Task: estimate the HSE12s result for SrSiNb₂O₈ (C2/m, #12).
Answer: volume 14.4 Å³ per atom

Task: estimate the DFT-PBEsol result for ordered Zr₀.₅Ti₀.₅CoCuIn (P-4m2, #115) (under biaxial strain of -1.6% in the (110) plane) (remark: without LO-TO splitting).
Answer: highest zone-center phonon frequency 247 cm⁻¹